We ran DFT-HSE06 on BaMg₂Se₃ (Cmc2₁) and found that its calculated band gap is 3.4 eV.

When KP8 (P2/c) is calculated with HSE06 with spin-orbit coupling, the calculated band gap is 2.2 eV.

When Mg2AsI (R-3m) is calculated with DFT-HSE06, the calculated band gap is 1.2 eV.

When Ba₂PbI₆ (Immm) is calculated with DFT-HSE06, the calculated band gap is 3.3 eV.

When SrMgSn₂O₆ (R3) is calculated with DFT-HSE06, the calculated band gap is 4.8 eV.

We ran DFT-r2SCAN on Ca3Zn3Te2O12 (Ia-3d) and found that its calculated band gap is 3.0 eV.

When Cs3Cd4As4 (I4/mmm) is calculated with DFT-r2SCAN, the calculated band gap is 0.0 eV.

We ran DFT-r2SCAN on K2OSeCl4 (P4mm) and found that its calculated band gap is 3.0 eV.

When InTeI (Pnnm) is calculated with HSE06 with spin-orbit coupling, the calculated band gap is 1.8 eV.

We ran DFT-r2SCAN on ZrCu5 (F-43m) and found that its calculated band gap is 0.0 eV.

We ran GW (G0W0@r²SCAN) on Na₆MgCH₄Cl₈ (F4̄3m) and found that its calculated band gap is 8.4 eV.

We ran DFT-HSE06 on vacancy-ordered double perovskite rubidium hexabromoplatinate(IV) (Fm3̄m) and found that its calculated band gap is 2.2 eV.

When CuCrSe2 (R3m) is calculated with DFT-HSE06, the calculated band gap is 1.1 eV.

We ran DFT-r2SCAN on Li₃BP₂O₈ (P1̄) and found that its calculated band gap is 7.1 eV.

When cubic rubidium magnesium trifluoride is calculated with DFT-HSE06, the calculated band gap is 9.6 eV.

We ran GW (G0W0@r²SCAN) on HgZn₂F₆ (P3̄1m) (start: r²SCAN) and found that its calculated band gap is 5.4 eV.

We ran DFT-HSE06 on calcium tin oxide (Cmcm) and found that its calculated band gap is 4.3 eV. In experiments on CaSnO3 (orthorhombic perovskite), the band gap is 4.4 eV.

We ran DFT-HSE06 on CdSb₂S₃Br₂ (P3̄m1) and found that its calculated band gap is 1.1 eV.

We ran r²SCAN+rVV10 on Nb₂Se (P4/nmm) and found that its calculated band gap is 0.0 eV.

We ran DFT-r2SCAN on BaCdAs₂O₇ (P1̄) and found that its calculated band gap is 3.5 eV.

We ran DFT-HSE06 on LiScMg₂Sn₂ (P4̄m2) and found that its calculated band gap is 0.7 eV.

When AlTh2TaO8 (P2) is calculated with DFT-HSE06, the calculated band gap is 5.6 eV.

When AgZnPO4 (P21/c) is calculated with DFT-HSE06, the calculated band gap is 3.6 eV.

We ran DFT-HSE06 on potassium tetrathioantimonate (Cmc2₁) and found that its calculated band gap is 3.4 eV.